Calculated properties

| crystal | symmetry | method | bulk modulus K [GPa] |
|---|---|---|---|
| Y3NiZn2Al3 | P-62m | MACE-MPA-0 (machine-learned potential) | 68 |
| V2CuSi | P4/mmm | HISS | 204 |
| AsCo3Mg2 | R-3m | PBEsol | 142 |
| AgAl5 | P2/m | PBEsol | 90 |
| AuGaScTi | P4mm | PBEsol | 117 |
| Cs2SrRuO6 | Fm-3m | LDA | 89 |
| Hf2Mo3Nb | R-3m | PET-OMAD-S (machine-learned potential) | 170 |
| Cr4HfTi | F-43m | PBEsol | 210 |
| AlBIn2Sb4 | Amm2 | PET-OMat-S (machine-learned potential) | 49 |
| BeSSeTeZn2 | C2 | PET-MAD-S 1.6 (machine-learned potential) | 64 |
| CdHgZn5Te7 | R3m | MACE-MPA-0+D3(BJ) (machine-learned potential) | 48 |
| lithium aluminum disulfide (LiAlS2) | P-3m1 | PBEsol | 66 |
| InGa3PSb3 | Cm | MACE-MPA-0 (machine-learned potential) | 40 |
| Ag4AlInSc6 | I4/mmm | PET-OMat-S (machine-learned potential) | 76 |
| S2Se2SnZn2 | C2 | PBEsol | 37 |
| Fr2H4PdPt | Amm2 | PET-MAD-S 1.6 (machine-learned potential) | 22 |